Simulation summary

second transition state in the aqueous cleavage of the B-N bond of B(OH)2-NHB(NH2)2 (a cluster model of boron nitride) by HF with H3O⁺, 3 further explicit waters, etchant at 1 mol/L, its parts already together, associative path; at this point: H transfer
functional: B3LYP-D4/C-PCM
B-N distance (bond to the leaving group): 1.560 Å
magnitude of the imaginary frequency: 534 cm-1

hydroxylated m-HfO$_{2}$($\bar{1}$11) slab with 2.3 singly coordinated and 2.3 bridge-bonded OH groups per nm² of surface, surface O atom (bonded to 2 Hf, and to Hf of the adsorbate; 0.7 Å below the adsorbate-free surface's top heavy atom) beside the adsorbed product of the step O-H* + O-Hf(OMe)3* → (O)2Hf(OMe)2* + MeOH (earlier: Hf(OMe)4 monomer binds at O-H and loses OMe as MeOH), at a coverage of 0.76/nm²
functional: r2SCAN on r2SCAN+rVV10 geometries
remark: the product may have lower forms
Bader charge of O (ground state): -1.31 e
Bader charge of O (with the core hole, counting its charge): -0.79 e

underdense amorphous InGaZnO$_{4}$ of density 5.53 g/cm³, H atom (neighbours Ga at 1.58 Å (which has 3 O), In at 2.35 Å (4 O); nearest O at 2.51 and 2.53 Å) at an O vacancy holding one H (charge +1; as H on metal; the missing O was bonded to 1 In, 2 Ga and 1 Zn; nearest metals Ga at 1.7 Å, In at 2.5 Å, Ga at 2.6 Å, Zn at 2.7 Å and Ga at 3.4 Å)
functional: LAK on r2SCAN geometries
remark: such values missed their lab check, which had only other elements; a learned potential made the glass
quadrupole coupling C_Q of ²H: 0.068 MHz
field-gradient asymmetry η: 0.29

gaseous GeMe(vinyl), name: methyl(vinyl)germanium
functional: CCSD(T)//ωB97X-D3(BJ)
remark: not checked against measurements
vertical ionization energy: 8.41 eV
adiabatic ionization energy: 7.94 eV
vertical electron affinity: 0.60 eV
adiabatic electron affinity: 0.77 eV
anion vertical detachment energy: 0.83 eV

a single Pt adatom at a B step (with a triangular microfacet) of Pt(111)
functional: transition-state theory on RPBE with PBEsol's prefactor
remark: the same calculation in r2SCAN+rVV10 missed its lab check on barriers; the program warned about an electronic state; the prefactor is assumed, and may be tenfold off
rate per path of descending the step by exchange (25 °C): 0.39 s⁻¹
rate per path of descending the step by exchange (100 °C): 140 s⁻¹
rate per path of descending the step by exchange (250 °C): 110000 s⁻¹
rate per path of descending the step by exchange (400 °C): 4.4e+06 s⁻¹

aqueous conversion of [Zn(C2H7NO)(H2O)4]²⁺ (octahedral, singlet, ligand bound by 1 alcohol OH and 1 amine N, protonated at coordinated alcohol O) to [Zn(C2H7NO)(H2O)3]²⁺ (trigonal bipyramidal, singlet, ligand bound by 1 alcohol OH and 1 amine N, protonated at coordinated alcohol O), balanced by liquid water; ligand, in any protonation state: ethanolamine
functional: LC-ωPBE-D3(BJ)/SMD//B3LYP-D4 with no outer waters
remark: not checked against measurements
standard Gibbs energy change at 25 °C: 3.5 kJ/mol

SiH4 adsorbed on Co/Si-terminated CoSi(100)
functional: r2SCAN+rVV10//rev-vdW-DF2
remark: the same calculation in rev-vdW-DF2 missed its lab check; the slab's lower magnetic state isn't used
adsorption energy (negative if bound): -1.32 eV

titanium monoaluminide (TiAl) in P4/mmm, F at a vacancy trap on the Al sublattice
functional: RPBE on rescaled r2SCAN geometries
remark: not checked against measurements; run without spin, though r2SCAN would give the crystal moments
log10 of the vacancies per host atom needed to trap half of the F (100 °C): -26.8
log10 of the vacancies per host atom needed to trap half of the F (400 °C): -15.1
log10 of the vacancies per host atom needed to trap half of the F (800 °C): -9.6

clean (001) surface of C54-type TiSi$_{2}$, reaction HfCl4 → HfCl3* + Cl* at a full inhibitor layer of pyridine (bound by pyridine → C5H4N* + H*; 3.8 per nm²), less one molecule per cell,, 1.57 nm² supercell
functional: optB88-vdW//r2SCAN+rVV10
remark: not checked against measurements; a higher saddle may lie on the way; the slab has a lower form
transition-state energy (relative to the separated reactants): -0.46 eV
activation barrier (from the adsorbed state): 0.65 eV
shift of the transition-state energy by the inhibitor (inhibited less uninhibited surface, each at its best site): 2.75 eV

stack of MoSe2, WSe2 and WSe2 (bottom to top) in AbA BcB CbC stacking, anion positions in capital letters, lowest plane first, strained to remove the lattice mismatch
functional: r2SCAN+rVV10
remark: not checked against measurements
electron transfer upward from layer 1 to layer 2: 0.31 ×10¹² cm⁻²
electron transfer upward from layer 2 to layer 3: 0.08 ×10¹² cm⁻²

unsupported 8-cation-layer ZrO$_{2}$ (011) slab cleaved from the monoclinic P21/c phase, 3 HF adsorbed on each surface per 38 Å² cell
functional: r2SCAN+rVV10
remark: not checked against measurements
mean bond length in cation layer 1 (counted from the surface, mean of both faces): 2.112 Å
mean bond length in cation layer 2 (counted from the surface, mean of both faces): 2.127 Å
mean bond length in cation layer 3 (counted from the surface, mean of both faces): 2.139 Å
mean bond length in cation layer 4 (counted from the surface, mean of both faces): 2.136 Å

pristine iridium (111) substrate, surface Ir atom (bonded to 9 Ir, and to N of the adsorbate; 0.1 Å above the adsorbate-free surface's top heavy atom; one of 2 alike) beside intact adsorbed benzotriazole, at a coverage of 0.98/nm²
functional: r2SCAN on r2SCAN+rVV10 geometries
Bader charge of Ir (ground state): 0.11 e
Bader charge of Ir (with the core hole, counting its charge): -0.05 e